First-principles data

We ran HISS on a Sn-for-Ga substitution next to an O vacancy defect in β-gallia (space group C2/m) (CN(Ga site) = 4 O at 1.84 Å on average, CN(O site) = 3 Ga at 1.91 Å on average, total moment 1 μ_B in the +2 charge state and 0 μ_B in the +1 charge state, using the metastable structure of the +2 charge state) (remark: one charge is never the lowest (negative U); the pair isn't bound at some charges; the host also self-traps holes; such values missed their lab check) and found that its FWHM at 0 K of the luminescence from hole capture by a centre of charge +1 is 0.48 eV.
When a Si-for-Al substitution next to a N vacancy defect in wurtzite aluminium nitride (N↑ − N↓ equivalent to 1 μB at q = +1 and 0 μB at q = 0) is calculated with r2SCAN meta-GGA (remark: such values missed their lab check), the luminescence band width at 0 K for capture of an electron by the defect with charge +1 is 0.49 eV and the FWHM at 0 K of the luminescence from hole capture by a centre of charge 0 is 0.53 eV.
We ran HISS on a Ga-for-Si substitution next to a H interstitial defect in 4H-carborundum (at the k site of Si, total magnetic moment 1 μ_B for q = -1 and 0 μ_B for q = -2) (remark: one charge is never the lowest (negative U); the pair isn't bound at some charges; such values missed their lab check) and found that its luminescence band width at 0 K for capture of an electron by the defect with charge -1 is 0.61 eV and its FWHM at 0 K of the luminescence from hole capture by a centre of charge -2 is 0.52 eV.
When a substitutional In atom next to a substitutional Pt atom in diamond cubic elemental silicon (N↑ − N↓ equivalent to 0 μB at q = +1 and 1 μB at q = 0) is calculated with HSE06 hybrid DFT (remark: such values missed their lab check), the FWHM at 0 K of the luminescence from hole capture by a centre of charge 0 is 0.08 eV.
We ran r2SCAN meta-GGA on a Ti-for-B substitution in boron nitride (space group F4̄3m) (N↑ − N↓ equivalent to 1 μB at q = 0 and 2 μB at q = -1) (remark: such values missed their lab check) and found that its FWHM at 0 K of the luminescence from hole capture by a centre of charge -1 is 0.52 eV.
When a Si-for-Hf substitution next to an O vacancy defect in hafnium zirconate (space group Pc) (at an O site coordinated by 2 Hf and 2 Zr (mean distance 2.19 Å), magnetic moment 1 μB in charge state +1 and 0 μB in charge state 0, metastable configuration in charge state 0) is calculated with HSE06 hybrid DFT (remark: one charge is never the lowest (negative U); the host also self-traps holes; such values missed their lab check), the FWHM at 0 K of the luminescence from hole capture by a centre of charge 0 is 0.49 eV.
When N on O's site in alpha-Al2O3 (space group R-3c) (net spin 1 μB at charge 0 and 0 μB at charge -1) is calculated with HISS (remark: such values missed their lab check), the luminescence band width at 0 K for capture of an electron by the defect with charge 0 is 0.83 eV and the FWHM at 0 K of the luminescence from hole capture by a centre of charge -1 is 0.82 eV.
When a Ti-for-In substitution in zinc blende indium(III) phosphide (N↑ − N↓ equivalent to 0 μB at q = +1 and 1 μB at q = 0) is calculated with HSE06 hybrid DFT (remark: such values missed their lab check), the luminescence band width at 0 K for capture of an electron by the defect with charge +1 is 0.17 eV and the FWHM at 0 K of the luminescence from hole capture by a centre of charge 0 is 0.17 eV.